At the r²SCAN level, the Co_Fe defect (site 2 of 2) in 6H-FeBaO3 in P63/mmc (1 in 6) shows a substitution energy of 0.88 eV.
According to PET-MAD-S 1.6 (machine-learned potential), the Sc_Hf defect in Sn3HfS7Te in P3m1 (1 in 4) (remark: doubtful: it includes the strain energy of another functional's geometry) has a substitution energy of 0.52 eV.
According to HSE, the Zn_Ag defect in In2CuAgTe4 in I-42m (1 in 4) (remark: doubtful: it includes the strain energy of another functional's geometry) has a substitution energy of 0.29 eV.
According to HSE, the Rh_Ni defect (14-fold site) in Ni4Ti3 in R-3 (1 in 16) (remark: doubtful: it includes the strain energy of another functional's geometry) has a substitution energy of -1.36 eV.
According to GGA-PBEsol, In substituting for Mg in MgZrCo4 in F-43m (1 in 4) has a substitution energy of 0.01 eV.
At the HSE level, the Ni_Ge defect in orthorhombic CuGeO3 (1 in 6) (remark: not the ground state; doubtful: it includes the strain energy of another functional's geometry) shows a substitution energy of 4.41 eV.
At the HSE level, Ni substituting for Ir in YTiNbIr2 in I-4m2 (1 in 10) (remark: doubtful: it includes the strain energy of another functional's geometry) shows a substitution energy of 1.72 eV.
According to AM05, the Cu_Pt defect in Ni4PtHf in F-43m (1 in 4) (remark: doubtful: it includes the strain energy of another functional's geometry) has a substitution energy of 0.92 eV.
At the GGA-PBEsol level, the H_F defect in K3SeO4F in I4/mcm (1 in 4) shows a substitution energy of 4.94 eV.
According to r²SCAN, the Pr_La defect in BiLa3O6 in R-3 (1 in 12) has a substitution energy of -0.14 eV.
At the PBEsol+D3(BJ) level, the In_Ga defect in GaCuBe2Te4 in I-42m (1 in 4) (remark: doubtful: it includes the strain energy of another functional's geometry) shows a substitution energy of 0.32 eV.
At the MACE-MPA-0 (machine-learned potential) level, Zn substituting for Al (next to 4 Al, 2 Ir and 6 Pt) in IrPt2Al3 in Fmmm (1 in 12) shows a substitution energy of 0.67 eV.
According to r²SCAN, Au substituting for Hg in Cs2HgSnTe4 in I-42m (1 in 4) has a substitution energy of 1.10 eV.
At the SOGGA level, the Bi_As defect in Ni9Hf2As in P4/mmm (1 in 4) (remark: doubtful: it includes the strain energy of another functional's geometry) shows a substitution energy of 1.52 eV.
At the GGA-PBEsol level, O substituting for C (next to 3 Hf and 3 Nb) in HfTaNb2C4 in R3m (1 in 16) shows a substitution energy of -3.18 eV.
According to r²SCAN, W substituting for Nb (site 3 of 3) in a sheet of Nb3ReSe8 (1 in 9) (remark: doubtful) has a substitution energy of 1.40 eV.